Q: What does hybrid DFT (HSE06) give for langasite-type Ba₃Ga₂Ge₄O₁₄?
A: The electronic contribution to the dielectric constant is 3.27, the index of refraction is 1.81, the optical birefringence is 0.003, the below-gap reflectance is 0.083 and the high-frequency polarizability α∞ is 33.2 Å³ per formula unit.

Q: What does r2SCAN and r2SCAN+rVV10 give for C₇H₆N₄Zn (space group C2/c, No. 15)?
A: The electronic contribution to the dielectric constant is 2.53, the ε0 − ε∞ is 0.45, the index of refraction is 1.59, the optical birefringence is 0.148, the below-gap reflectance is 0.052 and the high-frequency polarizability α∞ is 17.0 Å³ per formula unit.